First-principles data

Calculations on TiPdPtIn in F-43m with r²SCAN yield a wavelength (dip in reflectance) of 440 nm and a reflectance (dip in reflectance) of 37 %.
With r²SCAN, we obtain for Sc6Ru5In in Immm, #71 a resistivity times mean free path along worst axis of 19.9 ×10⁻¹⁶ Ω m².
With r²SCAN+rVV10, we obtain for K3Na2I3Br2 in I4/mmm, #139 a volume of 40 Å³ per atom.
Calculations on ScTiAg in Cmcm, #63 with r²SCAN yield a mean Bader charge (Sc) of 1.35 e, a mean Bader charge (Ti) of -0.06 e and a mean Bader charge (Ag) of -1.30 e.